r2SCAN run on GaN (gallium nitride), N-Si pair (N(i)–Si(Ga)), charge +1, Cs symmetry, local vibrational mode: the 11th highest of 11, in a phonon gap finished: fraction of the mode's kinetic energy on one N atom 1.76 Å from the defect Si atom = 0.04, angle between the c axis and the displacement of the defect Si atom = 29 °